{"compound": "reaction Rh(acac)(cod)* → Rh(cyclo[CH2CH2CHCHCH2CHCHCH])(acac)* + H* on Rh(111) precovered with 23.5 B per nm²", "system": "1.57 nm² cell, acac: acetylacetonate, cod: 1,5-cyclooctadiene", "method": "harmonic transition-state theory on RPBE//rev-vdW-DF2", "remark": "the surface itself rearranges; an adsorbed state may be short-lived; the layer has a lower arrangement that the search missed; the search may have missed a lower arrangement of the layer; may be too fast, as any rise to the separated fragments isn't counted", "decadic logarithm of the forward rate coefficient in s⁻¹ at 200 °C": -6.8, "decadic logarithm of the forward rate coefficient in s⁻¹ at 300 °C": -3.3, "decadic logarithm of the forward rate coefficient in s⁻¹ at 400 °C": -0.9}